First-principles data

Crystal & System & Method & Remark & ¹⁷O C_Q [MHz] \\
\hline
a-InGaZnO4 (cooling rate 270 K/ps) & O atom (bonded to 3 Ga and 1 Zn at 1.89 to 2.12 Å), pristine, quenched model 8 & r2SCAN with semicore states & such values missed their lab check; a learned potential made the glass & 3.12 \\